crystal	symmetry	theory	result
Si<sub>6</sub>TaW<sub>2</sub>	C222, no. 21	DFT (r2SCAN)	tantalum 5d occupation number per atom 4.6; Ta 5d-band center vs. E<sub>F</sub> (occupied states) -3.41 eV; tungsten 5d occupation number per atom 5.4; W 5d-band center vs. E<sub>F</sub> (occupied states) -3.55 eV; silicon 3p occupation number per atom 2.7; Si 3p-band center vs. E<sub>F</sub> (occupied states) -5.30 eV
ScMgNiCu	F-43m	DFT (r2SCAN)	scandium 3d occupation number per atom 2.1; Sc 3d-band center vs. E<sub>F</sub> (occupied states) -2.00 eV; nickel 3d occupation number per atom 9.0; Ni 3d-band center vs. E<sub>F</sub> (occupied states) -1.71 eV; copper 3d occupation number per atom 9.7; Cu 3d-band center vs. E<sub>F</sub> (occupied states) -3.36 eV